{"compound": "Ti₄SnS₁₀", "space_group": "C2/m", "method": "PET-OMAD-S+D3(BJ) (machine-learned potential)", "volume [Å³/atom]": 17.8}
{"compound": "Cs₂LiRhF₆", "space_group": "P3̄m1", "method": "MS-B86bl", "volume [Å³/atom]": 19.3}
{"compound": "WCu₃", "space_group": "Immm", "method": "TM", "volume [Å³/atom]": 12.5}
{"compound": "CaCoGa6", "space_group": "P4/mmm", "method": "MS-PBEl", "volume [Å³/atom]": 17.8}
{"compound": "Mo3Hf2Ta3C8", "space_group": "P2/m", "method": "PBEsol", "volume [Å³/atom]": 10.9}
{"compound": "Cu₄Al", "space_group": "P2₁3", "method": "vdW-DF3-opt2", "volume [Å³/atom]": 12.2}
{"compound": "Cd₄Bi₂O", "space_group": "I4/mmm", "method": "SevenNet-0 (machine-learned potential)", "remark": "doubtful: it relaxed to a cell whose proportions differ from the given one's by over 8%", "volume [Å³/atom]": 24.6}
{"compound": "Mn₂N", "space_group": "Pbcn", "system": "spin-polarized, FM", "method": "PBEsol", "volume [Å³/atom]": 9.3}
{"compound": "Zn5HgSe3Te3", "space_group": "P3m1", "system": "at 1 GPa", "method": "Stillinger-Weber (force field)", "volume [Å³/atom]": 26.0}
{"compound": "Cd₄ZnSeTe₄", "space_group": "I4̄m2", "method": "PBEsol", "volume [Å³/atom]": 31.7}
{"compound": "Ti8Co7Ir", "space_group": "I4/mmm", "method": "MACE-MPA-0 (machine-learned potential)", "volume [Å³/atom]": 13.5}
{"compound": "ZrIr₂Co", "space_group": "P4/mmm", "system": "(100) plane strained biaxially by -3.6%", "method": "PET-OMat-S (machine-learned potential)", "volume [Å³/atom]": 14.3}
{"compound": "Hg₄Ag₃", "space_group": "I4/mmm", "method": "PBEsol", "volume [Å³/atom]": 19.3}
{"compound": "MnNi₂", "space_group": "P2₁/m", "system": "-1.5% uniaxial strain parallel to [100]", "method": "SevenNet-0 (machine-learned potential)", "volume [Å³/atom]": 11.3}
{"compound": "SrMg3PbN4", "space_group": "Cm", "method": "WC", "volume [Å³/atom]": 14.9}
{"compound": "C₂H₆I₅SeTa", "space_group": "Cmc2₁", "method": "r2SCAN+D3(BJ)", "volume [Å³/atom]": 24.8}
{"compound": "CdZrSi₂O₇", "space_group": "C2", "system": "-3% uniaxial strain parallel to [100]", "method": "MACE-MPA-0 (machine-learned potential)", "volume [Å³/atom]": 12.7}
{"compound": "Hf₂Sn", "space_group": "I4/mmm", "method": "r2SCAN", "volume [Å³/atom]": 21.7}
{"compound": "CuGe2", "space_group": "C2/m", "method": "PET-OMat-S (machine-learned potential)", "volume [Å³/atom]": 17.0}
{"compound": "Ag2CdZn3Ga2S8", "space_group": "P1", "system": "at 2 GPa", "method": "HSE06", "volume [Å³/atom]": 20.9}
{"compound": "CaC4O4", "space_group": "I41/amd", "system": "+0.8% uniaxial strain along [100]", "method": "HSE06", "volume [Å³/atom]": 13.8}
{"compound": "Cs2RbKCd4Sb4", "space_group": "C2/m", "system": "at 4 GPa", "method": "PET-OMat-S (machine-learned potential)", "volume [Å³/atom]": 33.4}
{"compound": "Hf₃Ru₄Al", "space_group": "R3̄m", "method": "PBEsol", "volume [Å³/atom]": 15.7}
{"compound": "Au₂Ag₃", "space_group": "P2/m", "method": "PBEsol", "volume [Å³/atom]": 16.7}
{"compound": "CdMoIr2", "space_group": "P4/mmm", "method": "PBEsol", "volume [Å³/atom]": 15.4}
{"compound": "NbMnIn", "space_group": "P6₃/mmc", "method": "PBEsol", "volume [Å³/atom]": 16.6}
{"compound": "Pb₅SnZnSe₇", "space_group": "R3m", "system": "+2% uniaxial strain parallel to [0001]", "method": "GFN1-xTB (tight binding)", "remark": "doubtful: the cells may differ in a second way, such as a distortion that only some of them made, so their differences needn't come from the stated change", "volume [Å³/atom]": 25.0}
{"compound": "In4Al3P5Bi2", "space_group": "R3m", "method": "r2SCAN", "volume [Å³/atom]": 21.5}
{"compound": "MgIrSn₂", "space_group": "Cmcm", "system": "-1.5% uniaxial strain parallel to [001]", "method": "PET-OMat-S (machine-learned potential)", "volume [Å³/atom]": 20.8}
{"compound": "V2CrRuN4", "space_group": "P3m1", "system": "-3.6% uniaxial strain along [1-100]", "method": "PBEsol", "volume [Å³/atom]": 8.4}
{"compound": "SrIr₂P₂", "space_group": "I4/mmm", "system": "+3% uniaxial strain parallel to [110]", "method": "r2SCAN", "volume [Å³/atom]": 18.9}
{"compound": "Rh₃PtCu₄", "space_group": "P2/m", "system": "under an applied pressure of 12 GPa", "method": "PET-OMat-S (machine-learned potential)", "volume [Å³/atom]": 12.6}